Task: estimate the B3PW91 result for Sn₄Zn₄Cu₈SeS₁₅ [Cm].
Answer: calculated largest energy gap near the Fermi level 1.589 eV and calculated ε(lowest unoccupied) − ε(highest occupied) 1.589 eV

Q: What does r2SCAN give for GaRh₂CaSi [P4/nmm]?
A: The D(E) averaged from about 0.4 eV below to about 0.4 eV above EF is 0.358 states/eV per atom.

Q: What does r2SCAN give for a neutral Mn-site vacancy (v_Mn) (next to 3 Mn, 5 Ru and 6 V) in Ru₃Mn₃V₂ [R3m] (32-atom cell) (remark: doubtful)?
A: The D(E) averaged from about 0.4 eV below to about 0.4 eV above EF is 0.788 states/eV per atom, the near-EF spin polarization is 9.91 %, the cell spin magnetic moment is 40.07 μ_B and the maximum atom-resolved spin moment is 3.813 μ_B.

Task: estimate the r2SCAN result for a neutral Pb interstitial in Pb2SeTe [Pmmn] (32-atom cell, from the pure elements).
Answer: E_form 2.22 eV

Task: estimate the r2SCAN result for the CdNaRbO₂ (001) surface [C2/c] (4.8 Å film).
Answer: calculated energy gap 1.52 eV

Q: What does PET-OMat-S (machine-learned potential) give for ZnBaGe₃ [I4mm]?
A: The incompressibility is 49 GPa.

Q: What does HSE06 give for a neutral In-site vacancy (V_In) in Al₃GaIn₂Sb₆ [P1] (36-atom cell)?
A: The calculated largest energy gap near the Fermi level is 0.959 eV and the calculated ε(lowest unoccupied) − ε(highest occupied) is 0.000 eV.

Q: What does HISS+SOC give for the HgAg₂SiSe₃Te (010) surface [Cm] (8.3 Å film)?
A: The calculated minimum vertical band gap is 2.380 eV.